Calculated properties

crystal, symmetry, functional, D_calc [g/cm3], average nearest-neighbour interatomic distance [Å], length of lattice vector a [Å], c [Å], average Cu-site bond length (8 nearest neighbors) [Å]
trigonal Sn2AgCu2, "P-3m1, #164", r2SCAN, 8.372, 2.682, 4.428, 5.519, 2.719